First-principles data

Formula & Space group & Theory & Remark & Result & lab value \\
\hline
monoclinic AuGeAs & #5 & DFT-HSE06 & - & theoretical least direct gap 0.77 eV & - \\
monoclinic cesium chromium bromide CsCrBr₄ & #15 & DFT-PBE & - & density 3.03 g/cm³; energy above competing phases 48 meV/atom; cohesive energy 2.86 eV/atom & - \\
LaTe3 & Cmcm & rev-vdW-DF2 & - & formation energy -1.1 eV/atom & - \\
hexagonal zirconium lead sulfide Zr₂Pb₁₅S₃ & #187 & DFT-r2SCAN & - & formation energy -0.4 eV/atom & - \\
monoclinic cesium hafnium telluride Cs₂HfTe₃ & #15 & DFT-PBE & - & formation energy -1.0 eV/atom & - \\
rhombohedral LuBiTe₂S & #160 & r²SCAN+D4 & - & density 7.43 g/cm³; energy above competing phases 142 meV/atom & - \\
hexagonal tantalum gallium carbide Ta₄GaC₃ & #194 & DFT-r2SCAN & - & formation energy -0.7 eV/atom & - \\
monoclinic SbTeI & #12 & r²SCANh & - & theoretical least direct gap 1.80 eV; density 5.53 g/cm³; energy above competing phases -30 meV/atom & SbTeI (orthorhombic): density = 5.96 g/cm³ (X-ray density) \\
CsCd3ScS5 & R3m & DFT-HSE06 & - & theoretical least direct gap 2.67 eV & - \\
monoclinic MnPO₄·H₂O & #15 & r²SCAN+U & - & largest atomic moment 3.34 μB; magnetisation 0.00 T; lead of parallel spins over the best other order -7 meV per magnetic atom & - \\
orthorhombic titanium tungsten silicide Ti₂WSi₆ & #21 & DFT-r2SCAN & - & density 6.04 g/cm³; energy above competing phases 4 meV/atom; cohesive energy 5.50 eV/atom; states at Fermi level 0.25 per eV per atom & - \\
cubic titanium antimonide Ti₄Sb₃ & #220 & DFT-PBE & - & shear modulus 59 GPa; Young's modulus 148 GPa & - \\
monoclinic indium chromium telluride InCr₅Te₈ & #12 & DFT-PBE & - & volume 27 Å³/atom & - \\
monoclinic sodium iron oxide NaFe₁₁O₁₆ & #8 & r²SCAN+U & - & volume 11 Å³/atom & - \\
rhombohedral iron rhodium fluoride FeRhF₆ & #148 & r²SCAN+U & - & density 4.67 g/cm³ & - \\
monoclinic lithium silver lead fluoride LiAgPb₂F₆ & #14 & DFT-r2SCAN & - & density 7.32 g/cm³; energy above competing phases 35 meV/atom; cohesive energy 3.90 eV/atom & - \\
orthorhombic cesium strontium chloride CsSr₂Cl₅ & #44 & r²SCAN+rVV10 & - & magnetic moment 0.0 μB/atom & - \\
monoclinic Y₃Mn₄ZnAl intermetallic & #12 & r²SCAN+rVV10 & - & largest atomic moment 3.87 μB; magnetisation 0.00 T; size of the spin polarisation at Fermi level 0.0 %; lead of parallel spins over the best other order -111 meV per magnetic atom & - \\
hexagonal LaPt₂Al intermetallic & #194 & DFT-r2SCAN & - & density 11.07 g/cm³; energy above competing phases 35 meV/atom; cohesive energy 5.92 eV/atom; states at Fermi level 0.47 per eV per atom & - \\
Sr2ScGaO5 & Ima2 & DFT-r2SCAN & - & density 4.82 g/cm³; energy above competing phases -29 meV/atom; cohesive energy 5.82 eV/atom & - \\
β-Ca & - & PBEsol, harmonic & - & lowest phonon among the waves that double the cell (negative if imaginary) by PBEsol 34 cm⁻¹; most imaginary phonon (negative, or 0 if there is none) by PBEsol 0 cm⁻¹; top of the phonon spectrum by PBEsol 171 cm⁻¹; mean phonon frequency by PBEsol 111 cm⁻¹; ratio of the lowest phonon gap's upper edge to its lower (1 if there is no gap) by PBEsol 1; zero-point energy by PBEsol 20.7 meV per atom & - \\
cubic iron cobalt arsenide FeCo₂As & #225 & DFT-r2SCAN & - & formation energy 0.0 eV/atom & - \\
Ba3SrCa2Mo2O12 & P-4m2 & DFT-r2SCAN & - & magnetic moment 0.0 μB/atom & - \\
hexagonal YbZnSn intermetallic & #186 & DFT-r2SCAN & - & magnetic moment 0.0 μB/atom & - \\
cubic uranium technetium carbide UTc₃C & #221 & DFT-r2SCAN & the magnetic order is undecided & largest atomic moment 0.45 μB; magnetisation 0.02 T; size of the spin polarisation at Fermi level 24 %; lead of parallel spins over the best other order 1 meV per magnetic atom & - \\
cubic CsFeO₂ & - & r²SCAN+U fit to orders & - & magnon bandwidth by the fit to orders 156 meV; Curie-Weiss temperature by the fit to orders -1680 K; magnon speed by the fit to orders 50.6 km/s; mean-field Néel temperature by the fit to orders 1533 K & - \\
tetragonal UOSe & #129 & r²SCAN+rVV10 & - & largest atomic moment 1.72 μB; magnetisation 0.44 T; size of the spin polarisation at Fermi level 100 %; lead of parallel spins over the best other order 7 meV per magnetic atom & ordered moment = 2.2 μB (for U, 4.2 K) \\
VO(OH) & Cmc21 & DFT-PBE & - & magnetic moment 0.0 μB/atom & - \\
tetragonal V₄Se₈SI₄ & #129 & r²SCAN+rVV10 & - & theoretical least direct gap 0.90 eV & - \\
BiAuS2 & R-3m & DFT-r2SCAN & - & density 6.82 g/cm³; energy above competing phases 56 meV/atom; cohesive energy 3.16 eV/atom & - \\
Rb2FeO3 & Cmcm & r²SCAN+U & - & density 4.50 g/cm³; energy above competing phases 21 meV/atom & - \\
CsLi2FeF6 & Immm & DFT-r2SCAN & - & largest atomic moment 4.05 μB; magnetisation 0.00 T; lead of parallel spins over the best other order -2 meV per magnetic atom & - \\